With PBEsol, we obtain for Mg2ZnHg7S6Se4 in No. 5 an E_form of -0.44 eV atom⁻¹.